crystal; symmetry; case; theory; remark; result
fluorinated rutile SnO2(110), with 4.7 terminal F and 4.7 bridging F per nm²; -; band of the Sn-F stretch of F bonded to Sn (6 modes per cell), 1.3 nm² cell; GGA-PBEsol; not checked against measurements; IR intensity per cell from the dynamic dipole normal to the surface 120 km/mol
gaseous W(CO)4(PH3); -; name: tetracarbonyl(phosphine)tungsten; binary-encounter-Bethe (BEB) theory on Hartree-Fock orbitals with an ωB97M-V threshold; "not checked against measurements; Hartree-Fock's electronic state may differ from DFT's"; "total electron-impact ionization cross section Q_ion(8 eV) 0.187 Å²; total electron-impact ionization cross section Q_ion(10 eV) 1.43 Å²; total electron-impact ionization cross section Q_ion(12 eV) 2.62 Å²; total electron-impact ionization cross section Q_ion(15 eV) 4.22 Å²; total electron-impact ionization cross section Q_ion(20 eV) 7.70 Å²; total electron-impact ionization cross section Q_ion(30 eV) 13.9 Å²"
a-In–Ga–Zn–O with cation ratio In:Ga:Zn = 1:3:2; -; "O atom (bonded to 1 In, 1 Ga and 2 Zn; 3.71 Å from the defect) at an O vacancy holding one H (charge +1; as H on metal; the missing O was bonded to 1 In, 1 Ga and 2 Zn; nearest metals Ga at 1.8 Å, Zn at 1.9 Å, In at 2.4 Å, Zn at 2.6 Å and Ga at 3.6 Å)"; r²SCAN; "not checked against measurements; a learned potential made the glass; without the cell's charged background, about 0.2 eV higher per unit of positive charge; with the core hole its sign may differ"; "O 1s BE shift (initial state only) vs. mean O BE of the defect-free film 0.40 eV; O 1s binding energy shift in the initial-state approximation, relative to the same atom without the defect 0.14 eV"
CH3NCH_ads → CH2NCH_ads + H_ads on silicon-terminated CoSi2(111); -; -; RPBE//rev-vdW-DF2; -; transition-state energy relative to the adsorbed reactant 1.53 eV
BP; F-43m; γ-line for a rigid shift of 1/2[1-10] on the (111) plane, in the shuffle set; r²SCAN; not checked against measurements; "γus (normal relaxation only) 3733 mJ/m²; fraction of the full slip at which the generalized stacking fault energy peaks, relaxed only along the normal 0.5; τ_max (relaxed only along the normal) 40.48 GPa"
pseudomorphic In0.5Al0.5As on In0.5Ga0.5As(001); -; "In atom (bonded to 4 As at 2.62 Å; 8.1 Å into the In0.5Ga0.5As from the interface) in a stack"; r2SCAN ΔSCF on HSE06 geometries; "atoms' shifts narrowly missed their lab check; one small model of the interface; the alloy is an ordered stand-in"; In 3d chemical shift from the average binding energy in the bulk-like region of the In0.5Ga0.5As 0.00 eV
Co(CO)3(NO)/β-Si3N4(0001) with 6.0 NH2 and 6.0 NH per nm²; -; coverage 0.67 per nm², intact; rev-vdW-DF2//r2SCAN+rVV10; not checked against measurements; Ead (negative values indicate attraction to the surface) -0.32 eV
reactant complex of the gas-phase reaction MoH2Cp2 + Si(OH)(OSiH3)3 → MoH(OSi(OSiH3)3)Cp2 + H2; -; "singlet; second reactant: a molecular model of a lone silanol; surface modeled: silica"; ωB97X-D3(BJ); -; "H–H distance (bond formed in the reaction) 1.85 Å; Mayer bond index for the H-H bond formed by the reaction 0.03"
a free-standing (110) film of 8 cation layers cut from cubic (Fm-3m) ZrO2; -; with 2 H2O taken up on each face per 36 Å² cell; one-shot HSE06 on r2SCAN+rVV10 orbitals and geometries; "the same calculation in r2SCAN+rVV10 missed its lab check; the film left that phase as it relaxed, and what it became depends on the search; rough, as the bare film leaves this phase"; adsorption energy per H2O relative to the bare film (negative if favorable) -1.604 eV
aluminum interstitial in methylated silica glass (SiCOH) with two methyls per three silicon atoms; -; charge +1, mean over cells; HSE06 on r2SCAN geometries; "not checked against measurements; the glass is a bond-switching model; charge or spin leaves the guest in some cells; a lower path may be missing"; migration energy barrier to a distance of 10 Å, referenced to the lowest site 3.57 eV
SeH + SiH3 dissociation channel of the isolated SeH(SiH3) molecule; -; -; ωB97M-V//ωB97X-D3(BJ); not checked against measurements; ΔE_diss(0 K) 3.21 eV
charge-compensated Gd/Si co-doped polar orthorhombic Hf0.5Zr0.5O2 (Pca2_1) with Gd on 6.25% and Si on 3.12% of cation sites and vacancies on 1.56% of O sites; -; stress-free, one quasi-random Zr15Hf14Gd2SiO63 cell, uniform polarization reversal with the polar and spacer layers swapping roles; r2SCAN+rVV10; "this method missed its lab check; includes an atom's hop to another site; real films switch at far lower fields"; "intrinsic switching field from the maximum slope of the energy path, forward 6.8 MV/cm; backward-switching intrinsic Ec, from the steepest gradient of the energy–polarization path 4.5 MV/cm"
Al3Pd2; P-3m1; stoichiometric crystal; RPBE + transition-state theory with r2SCAN vibrations; "the same calculation in r2SCAN missed its lab check on diffusion in compounds; a lower path may exist"; "diffusion activation energy Q of Al in the c direction at 300 °C (net atomic transport, not tracer) 0.95 eV; log10 D_Al (cm²/s) at 100 °C, ∥ c, net transport, not tracer -14.0; log10 D_Al (cm²/s) at 300 °C, ∥ c, net transport, not tracer -9.6; log10 D_Al (cm²/s) at 400 °C, ∥ c, net transport, not tracer -8.3"
gas-phase ligand-exchange reaction TiI4 + SiH2Cl2 → TiClI3 + SiH2ClI; -; -; ωB97M-V//ωB97X-D3(BJ); not checked against measurements; "ΔH_rxn at 298 K 4.8 kJ mol⁻¹; ΔrG(100 °C, 1 bar) -4.5 kJ mol⁻¹; ΔrG(200 °C, 1 bar) -7.3 kJ mol⁻¹; ΔrG(300 °C, 1 bar) -10.2 kJ mol⁻¹; ΔrG(400 °C, 1 bar) -13.2 kJ mol⁻¹"
diamond (C); -; Co on a lattice site (Co_C), charge +1, no free-carrier scattering, 1e20 defects/cm³; r2SCAN + T-matrix and Boltzmann transport; this method missed its lab check on dopants that give free carriers; "phonon thermal conductivity at 200 K 1040 W/m-K; phonon thermal conductivity at 400 K 543 W/m-K; phonon thermal conductivity at 600 K 458 W/m-K"
SiBr3* dissociation into SiBr2* and Br* on the Si-terminated C49-TiSi2(021) surface (a < c < b); -; -; r2SCAN+rVV10//rev-vdW-DF2; "the same calculation in rev-vdW-DF2 missed its lab check; the saddle is mainly another motion than the bond's breaking"; transition-state energy relative to the adsorbed reactant 0.45 eV
hexagonal La2O3; P-3m1; Ga migration by the interstitial mechanism, path: the lowest for long-range travel within one plane, charge +1; r²SCAN; "a rival form or path lies close; not checked against measurements"; "minimum eigenvalue of ΔPij = Pij(saddle) − ⟨Pij(ground state)⟩, averaged over orientations, P being the elastic dipole tensor (positive for expansion) 2.8 eV; intermediate principal value of the saddle-point elastic dipole tensor relative to the orientation-averaged ground state (positive = expansive) 11.5 eV; highest principal value of the activation elastic dipole tensor (saddle point minus orientation-averaged ground state, positive for expansion) 19.4 eV"
aqueous [Ru(C5H7O2)(H2O)4]²⁺; -; "octahedral, doublet, ligand bound by 2 carbonyl O; ligand, in any protonation state: acetylacetonate"; B3LYP-D4/C-PCM with 12 explicit outer waters; -; "mean bond length from Ru to the ligand's carbonyl O 2.005 Å; average Ru–O distance to the coordinated water molecules 2.055 Å; nHB donated to outer-shell waters 8; number of hydrogen bonds accepted from outer-sphere water molecules 2"
melt-quenched amorphous InGaZnO4 (quench rate 3 K/ps); -; "O atom (bonded to 2 In and 2 Zn; 3.31 Å from the defect) at interstitial H (charge -1; as H on metal; nearest metals Ga at 1.6 Å, In at 2.1 Å, Zn at 2.6 Å, Zn at 3.2 Å and Zn at 3.3 Å)"; LAK on r2SCAN geometries; "such values missed their lab check; a learned potential made the glass; usually not the lowest form at this charge; includes a lasting rearrangement of the glass"; ¹⁷O NMR quadrupolar coupling parameter C_Q 2.98 MHz
PdBa2; Pnma; r2SCAN structure, axes b < a < c; HSE06; -; average Fermi velocity 3.56 ×10⁵ m/s
4H-SiC; -; F at the C position (F_C), on the hexagonal site of C, net spin 1 μB at charge 0 and 0 μB at charge -1, in a metastable form at charge 0; DD-r2SCAN; -; "offset ΔQ of the potential energy curve minima for charge states 0 and -1 1.08 amu^½ Å; ΔR_max between charge states 0 and -1 0.14 Å"
adsorbate-free m-HfO2(-111); -; etch step CHF3(g) → CF2 (near the surface, with no covalent bond to it) + F (on 1 Hf) + H (on 1 O) (CHF3 breaking its C-F bond), 1.31 nm² cell; r2SCAN+rVV10; not checked against measurements; "adsorption energy E_ads prior to reaction, with negative values for exothermic adsorption -0.76 eV; reaction energy ΔEr from the isolated reactants to the product 0.21 eV"
GaAs; -; Li at the Ga position (Li_Ga), charge -2, no free-carrier scattering, 1e20 defects/cm³; r2SCAN + T-matrix and Boltzmann transport; "this method missed its lab check on dopants that give free carriers; the defect's scattering is probably a little low; the change in the bonds probably reaches beyond the atoms calculated"; "decrease in the lattice contribution to the thermal conductivity at 300 K 43 %; additional thermal resistivity at 300 K 18 m K/kW"
CO(ads) layer on ZrSi2(021) (Si-term., c < a < b); -; 0.92 nm² cell; optB88-vdW//rev-vdW-DF2; not checked against measurements; "average E_ads at 1.1 adsorbates/nm², negative for exothermic adsorption -1.12 eV; average E_ads at 4.4 adsorbates/nm², negative for exothermic adsorption -1.11 eV; average E_ads at 6.6 adsorbates/nm², negative for exothermic adsorption -1.10 eV; average E_ads at 8.7 adsorbates/nm², negative for exothermic adsorption -0.92 eV; average E_ads at 10.9 adsorbates/nm², negative for exothermic adsorption -0.77 eV"